Simulation summary

* short-circuited Mo(110)/wurtzite Al0.67Sc0.33N(0001)/Mo(110) capacitor, 8 cation planes thick, ordered alloy with zigzag chains of the rarer cation, bcc Mo strained to fit the film, single domain, with 1/3 O added for each outermost cation at its top interface, polarized away from the top interface, at the interface that the polarization points toward: r²SCAN+rVV10 (remark: not checked against measurements; an interface reacted) 2D density of Sc(film)···Mo(electrode) close contacts 18.1 per nm², length of the shortest contact between scandium in the film and molybdenum in the electrode 2.79 angstrom, average length of interfacial contacts between Sc atoms of the film and Mo atoms of the electrode 3.50 angstrom